DFT results

hybrid DFT (HSE06) gives scandium sesquitelluride in Fddd a formation enthalpy of -1.46 eV per atom.

DFT (PBEsol) gives Ag4Cu in C2/m a formation enthalpy of 0.04 eV per atom.